{"formula": "Lu-doped wurtzite Al0.75Sc0.25N with Lu on 12.5% of cation sites", "case": "σ = 0, single SQS configuration, Al30Sc12Lu6N48", "xc": "HSE06 hybrid DFT", "longitudinal wave velocity along the c axis at constant electric displacement [km/s]": 7.57}
{"formula": "reaction MoO2Br2(g) + 4 BH3(g) → Mo(s) + 2 BH2Br(g) + 2 BH2OH(g) + H2(g)", "xc": "CCSD(T) with measured sublimation enthalpies", "298 K reaction enthalpy [eV]": -4.85}
{"formula": "one V atom on free-standing graphene with a six-atom hole (one ring)", "case": "where it lands", "xc": "r2SCAN+rVV10", "Bader charge on the V atom [e]": 1.44, "r_min(V–C) [Å]": 2.15}
{"formula": "gaseous RuCp(SiH3)(CO)", "case": "name: carbonyl(cyclopentadienyl)(silyl)ruthenium", "xc": "ωB97M-V without VV10//ωB97X-D3(BJ)", "remark": "not checked against measurements", "isotropic static electronic polarizability [Å^3]": 19.8}
{"formula": "bare, unpassivated (001) surface of the monoclinic polymorph of HfO2", "case": "Cl atom (in BCl2; bonded to B, and to Hf of the surface) of reacted BCl3 (split into BCl2 (on Hf and O) and Cl (on Hf)), surface coverage 0.95 nm⁻²", "xc": "HSE06 ΔSCF on r2SCAN+rVV10 geometries", "remark": "its lab check passed, but had no case like this; the surface is metastable, as it has a lower form; other products may be lower", "Cl 2p3/2 core ionization energy (relative to the vacuum level of the surface with no adsorbate, calibrated using one experimental peak) [eV]": 205.23}
{"formula": "a-InGaZnO4 (low density, 4.75 g/cc)", "case": "Zn atom (bonded to 4 O; 3.91 Å from the defect) at an O vacancy (charge 0; the missing O was bonded to 2 In, 1 Ga and 1 Zn; nearest metals Ga at 2.0 Å, Zn at 2.5 Å, In at 2.6 Å, In at 2.9 Å and Zn at 3.3 Å)", "xc": "LAK on r2SCAN geometries", "remark": "such values missed their lab check; a learned potential made the glass", "electric quadrupole interaction constant C_Q(⁶⁷Zn) [MHz]": 23.2}
{"formula": "MeSH adsorbed on hydroxylated anatase TiO2(001), with 4.7 terminal OH per nm²", "case": "coverage 0.78 per nm², intact", "xc": "RPBE-D3//r2SCAN+rVV10", "remark": "not checked against measurements; the real surface's reconstruction is left out", "adsorption energy (negative if bound) [eV]": -0.46}
{"formula": "first transition state in the aqueous cleavage of the Si-O bond of Si(OH)2-O in the ring Si(OH)2O(SiH2O)4 (a cluster model of SiO2) by water (helped by H3PO4)", "case": "3 further explicit waters, etchant at 1 mol/L, associative path; at this point: Si-O forms", "xc": "B3LYP-D4/C-PCM", "Si–O distance to the leaving group [Å]": 1.621, "imag. freq. (abs. value) [cm^-1]": 142, "length of the forming Si–O bond [Å]": 2.350, "angle between the incoming and leaving groups at the reaction center [°]": 80}
{"formula": "ruthenocene on clean Co(0001)", "case": "coverage 1.19 per nm², reacted: split into RuC10H9 (on Co) and H (on Co), 1 C-H bond opened", "xc": "vdW-DF2", "remark": "the same calculation in r2SCAN+rVV10 missed its lab check; other products may be lower", "reactive adsorption energy relative to the gas-phase molecule (negative = exothermic) [eV]": -0.20}
{"formula": "ZrTi2Ni9", "sg": "R-3m", "case": "r2SCAN-optimized geometry", "xc": "DFT (PBEsol)", "Sharvin conductance per unit area through the (0001) plane [×10¹⁵ S/m²]": 0.221, "Sharvin conductance per unit area through the (10-10) plane [×10¹⁵ S/m²]": 0.140, "Sharvin conductance per unit area through the (11-20) plane [×10¹⁵ S/m²]": 0.136, "Sharvin conductance per unit area through the (10-11) plane [×10¹⁵ S/m²]": 0.147}
{"formula": "gaseous TaH2Cl", "case": "name: chlorodihydridotantalum", "xc": "B2GP-PLYP-D3(BJ)//ωB97X-D3(BJ)", "remark": "not checked against measurements; a ground state's spin is unsure", "electron affinity E(optimized neutral) − E(optimized anion) [eV]": 0.95, "vertical electron detachment energy of the anion [eV]": 1.22}
{"formula": "the gas-phase dissociative ionization e⁻ + Ti(OEt)4 → Ti(OEt)3 + OEt⁺ (rearranged) + 2 e⁻", "xc": "r2SCAN-D4//ωB97X-D3(BJ)", "remark": "not checked against measurements", "minimum energy thermochemically required for the reaction at 0 K [eV]": 10.50}
{"formula": "zinc-blende GaAs", "case": "(V(Ga)–O(As)) defect complex, q = -1, S = 1/2, approximate Cs symmetry", "xc": "DD-PBE0 on HSE06 geometries", "combined contribution of all arsenic atoms to the net spin magnetisation [electrons]": 0.83, "combined contribution of all gallium atoms to the net spin magnetisation [electrons]": 0.17, "combined contribution of all oxygen atoms to the net spin magnetisation [electrons]": 0.00}
{"formula": "Al(CH3)2Cl2* + Ti(CH3)Cl2* → Ti(CH3)2Cl2* + Al(CH3)Cl2* on Al3Ti(110) (Al termination)", "xc": "r2SCAN+rVV10//rev-vdW-DF2", "remark": "this method puts whole depositions too far uphill; may include the slab's own magnetism", "ΔEr (each adsorbed species calculated separately) [eV]": -0.64}
{"formula": "thermal ALD of iridium on Ir(211) from cyclopentadienylbis(ethylene)iridium(I) with consecutive O2 and H2 pulses", "case": "doses: 10 Pa for 2 s then 100 Pa for 10 s then 100 Pa for 10 s, with 5 s purges", "xc": "a mean-field microkinetic model on rev-vdW-DF2 (worse than guessing on published processes)", "remark": "this model missed its lab check; every site acts as a step edge in the model; the precursor already loosens a ligand as it lands; the model has no sink for the precursor's carbon, so any that stays limits growth; etching; that may be false, as this functional puts deposition too far uphill; the outcome rests on a by-product's vapour pressure, which is very unsure; etching may be this functional's error", "net growth per cycle (GPC) of Ir at 400 °C [atoms/nm²]": -4.7}
{"formula": "product complex of the gas-phase reaction HfCp2Cl2 + cyclo[NHSiH2NHSiH2] → Hf(cyclo[NSiH2NHSiH2])Cp2Cl + HCl", "case": "singlet; second reactant: a molecular model of a silazane ring of two Si; surface modeled: silicon nitride", "xc": "PW6B95-D3(BJ)//ωB97X-D3(BJ)", "remark": "not checked against measurements; a structure keeps a stray imaginary mode", "H_rel (298 K, separated reactants as zero) [kJ mol⁻¹]": 31.0}
{"formula": "Cu2O(100) with 5.6 bridging OH per nm² (a model of copper's native oxide)", "case": "reaction O-H* + HfCp(OMe)3 → O-Hf(OMe)3* + CpH (HfCp(OMe)3 = (cyclopentadienyl)trimethoxohafnium), 1.43 nm² cell, gas at 10 Pa", "xc": "transition-state theory on rev-vdW-DF2//r2SCAN+rVV10", "remark": "this method missed its lab check on sticking probabilities; with estimated vibrations", "log10 of the site-normalised net rate (s⁻¹) at 150 °C, parallel reactions not considered": -2.5, "log10 of the site-normalised net rate (s⁻¹) at 250 °C, parallel reactions not considered": -2.9, "log10 of the site-normalised net rate (s⁻¹) at 350 °C, parallel reactions not considered": -3.1, "log10 of the site-normalised net rate (s⁻¹) at 450 °C, parallel reactions not considered": -3.2}
{"formula": "interstitial O in the near-interface region of the Al2O3/GaN(0001) system", "case": "3.1 Å into the amorphous Al2O3 from interface 1, the Ga face, (0001), of GaN against Al2O3, bonded to 2 Al + 1 O at charge 0, bonded to 3 Al at charge -2", "xc": "r2SCAN meta-GGA", "remark": "one site in one model; the same calculation in HSE06 missed its lab check", "effective correlation energy U_eff at charge state -1 [eV]": -0.08}
{"formula": "pair of neutral Ni and Sb atoms in vacuum", "case": "lowest state found, E(AB) − E(A) − E(B)", "xc": "scalar-relativistic PBE0", "remark": "not checked against measurements", "interaction energy at a separation of 1.3 Å [eV]": 38.19, "interaction energy at a separation of 1.4 Å [eV]": 23.78, "interaction energy at a separation of 1.5 Å [eV]": 14.58, "interaction energy at a separation of 1.6 Å [eV]": 8.486, "interaction energy at a separation of 1.8 Å [eV]": 2.033, "interaction energy at a separation of 2 Å [eV]": -0.801}
{"formula": "4H-SiC", "case": "Al(Si) center, 4H structure, h site of the Si sublattice, defect charge -1, 1 × 10^20 defects per cm³, scattering by free carriers omitted", "xc": "HSE06 (partly with r2SCAN force constants) + T-matrix and Boltzmann transport", "remark": "the same calculation in r2SCAN missed its lab check on dopants that give free carriers; the defect's scattering is probably a little low", "mean defect-induced phonon scattering rate at 2 THz [ns⁻¹]": 0.012, "mean defect-induced phonon scattering rate at 3 THz [ns⁻¹]": 0.059, "mean defect-induced phonon scattering rate at 4 THz [ns⁻¹]": 0.19, "mean defect-induced phonon scattering rate at 6 THz [ns⁻¹]": 1.5, "mean defect-induced phonon scattering rate at 8 THz [ns⁻¹]": 13, "mean defect-induced phonon scattering rate at 12 THz [ns⁻¹]": 20}
{"formula": "Si3N4", "case": "Si knock-on, 182-atom β-Si3N4-type supercell at 0 K, struck atom bound to 4 N atoms, momentum transferred in the [-0.11 -0.13 0.24 1] direction, 23° off the direction of a bonded atom, along a line passing 0.7 Å from the N atom 1.6 Å further on", "xc": "r2SCAN molecular dynamics", "peak kinetic energy of any non-PKA atom (11.9 eV recoil) [eV]": 4.0, "peak kinetic energy of any non-PKA atom (17.2 eV recoil) [eV]": 6.1, "peak kinetic energy of any non-PKA atom (20.6 eV recoil) [eV]": 7.5, "peak kinetic energy of any non-PKA atom (24.8 eV recoil) [eV]": 9.2, "peak kinetic energy of any non-PKA atom (29.7 eV recoil) [eV]": 11.2, "peak kinetic energy of any non-PKA atom (35.7 eV recoil) [eV]": 13.5}
{"formula": "bare W(110) versus amorphous Si3N4 with 4.3 NH2 and 4.3 NH per nm²", "case": "initial uptake of MoCl5 after the inhibitor 1,2,4-triazole (100 Pa; a layer with a one-molecule gap in each cell wherever it stays), precursor pressure at the surface 10 Pa", "xc": "transition-state theory on r2SCAN+rVV10 (no better than guessing on published processes)", "remark": "this method missed its lab check on sticking probabilities; first steps on ideal surfaces, not a film's selectivity; one patch of a glass that a learned potential made; the slab has a lower form; this approach missed its lab check on selectivity; uptake on Si3N4 may be too high; uptake on W(110) may be too high", "base-10 logarithm of the uptake rate on W(110) relative to Si3N4 at 250 °C": 0.0, "base-10 logarithm of the uptake rate on W(110) relative to Si3N4 at 400 °C": 0.1, "base-10 logarithm of the uptake rate on W(110) relative to Si3N4 at 550 °C": 0.5}
{"formula": "amorphous Ga2O3", "case": "O atom (bonded to 3 Ga; 3.30 Å from the defect) at an O vacancy holding two H (charge +2; as one H on metal and a hydroxyl; the missing O was bonded to 4 Ga; nearest metals Ga at 1.8 Å, Ga at 2.1 Å, Ga at 2.2 Å, Ga at 2.4 Å and Ga at 3.3 Å)", "xc": "HSE06 on r2SCAN geometries", "remark": "such values missed their lab check; a learned potential made the glass", "oxygen-17 quadrupolar coupling C_Q [MHz]": 5.76}
{"formula": "zinc-blende AlAs", "sg": "F-43m", "case": "Ge on Al's site, in its lowest form at each charge", "xc": "HSE06 hybrid DFT", "remark": "not checked against measurements", "relaxation volume for q = +1, EF at the VBM [Å^3]": 0.0, "relaxation volume (charge state +1, electron reservoir at the CBM) [Å^3]": -3.4, "strain derivative of the defect formation energy, dE_f/dε, for biaxial tension in the (001) plane, q = +1, EF at the VBM [meV/%]": 0, "dE_f/dε (uniaxial stress ∥ [110], tensile ε > 0, q = +1, EF = E_VBM) [meV/%]": 0}
{"formula": "the 180° domain wall on (10-10) in wurtzite InN", "case": "the zigzag inversion boundary IDB*", "xc": "DFT (PBEsol)", "remark": "not checked against measurements; one structure has almost no gap", "domain wall energy [mJ/m²]": 205.2, "Ea for one-step motion of the whole domain wall, per unit area [mJ/m²]": 353.5}
{"formula": "aqueous conversion of [TaF5(H2O)2] (capped octahedral, singlet) to [TaF5(H2O)] (octahedral, singlet)", "case": "water in the balanced reaction taken as liquid", "xc": "LC-ωPBE-D3(BJ)/SMD//B3LYP-D4 with no outer waters", "remark": "not checked against measurements", "standard ΔG at 25 °C [kJ mol⁻¹]": -27.9}
{"formula": "the reaction TiF4* + H* → TiF3* + HF* on Si-terminated C49-TiSi2(021) (axes a < c < b)", "xc": "harmonic transition-state theory on rev-vdW-DF2", "remark": "this method missed its lab check on barriers; only an estimate, as no saddle converged", "log10 of the forward reaction rate per site in s⁻¹ at unit coverages and 200 °C": -5.7, "log10 of the forward reaction rate per site in s⁻¹ at unit coverages and 300 °C": -2.4, "log10 of the forward reaction rate per site in s⁻¹ at unit coverages and 400 °C": -0.1}
{"formula": "a-GaZnO (Ga:Zn = 1:2)", "case": "O atom (bonded to 1 Ga and 2 Zn; 3.07 Å from the defect) at interstitial H (charge +1; as a hydroxyl; nearest metals Ga at 2.4 Å, Zn at 2.5 Å, Zn at 2.6 Å, Ga at 2.8 Å and Zn at 3.1 Å)", "xc": "HSE06 on r2SCAN geometries", "remark": "such values missed their lab check; a learned potential made the glass", "oxygen-17 quadrupolar coupling C_Q [MHz]": 5.28}
{"formula": "the gas-phase dissociative electron attachment e⁻ + CHFBr2 → CHBr2 + F⁻", "xc": "PBE0-D3(BJ)//ωB97X-D3(BJ)", "remark": "not checked against measurements", "minimum energy thermochemically required for the reaction at 0 K [eV]": 1.25}
{"formula": "surface reaction CH3C(CH2)CH2_ads → CH3C(CH)CH2_ads + H_ads on TiN(100), N/Ti termination", "xc": "rev-vdW-DF2", "remark": "not checked against measurements", "ΔEr (each adsorbed species calculated separately) [eV]": 1.79}
{"formula": "interstitial O in a non-crystalline In-Ga-Zn mixed oxide (In:Ga:Zn = 3:2:1 by moles of metal)", "case": "at a site where it relaxes in charge state 0 to a peroxide ion, with O–In bonds of 2.12 and 2.18 Å on one O and 2.19 and 2.25 Å on the other", "xc": "r2SCAN meta-GGA", "remark": "a learned potential made the glass; not checked against measurements, and a related check on crystals missed; a single hole may be bound too weakly; one site in one model; includes a lasting rearrangement of the glass", "Ec − ε(0/-1) [eV]": 0.30, "Ec − ε(-1/-2) [eV]": 0.61, "ε(0/-1) − Ev [eV]": 0.99, "ε(-1/-2) − Ev [eV]": 0.68}
{"formula": "atomic Cl adsorbed on fluorinated bixbyite In2O3(111), with 10.1 F per nm²", "case": "coverage of 0.56 nm⁻²", "xc": "r2SCAN+rVV10", "remark": "distant slab atoms move, so it may depend on the cell's size; one of several forms of this termination", "shortest Cl-In bond length between adsorbate and surface [Å]": 2.44}